First-principles data

[rev-vdW-DF2] adlayer of cymene on Ru(10-11), 1.59 nm² cell, cymene: p-cymene (remark: a forced packing, past saturation): eΦ at an adsorbate coverage of 2.5 per nm² = 3.33 eV, adsorbate Bader charge, averaged over the adlayer, at 2.5 adsorbates/nm² = -0.74 e
[rev-vdW-DF2] an adlayer of NH3 on Mo(321), 1.11 nm² cell (remark: a forced packing, past saturation): eΦ at an adsorbate coverage of 10.8 per nm² = 2.56 eV, adsorbate Bader charge, averaged over the adlayer, at 10.8 adsorbates/nm² = -0.13 e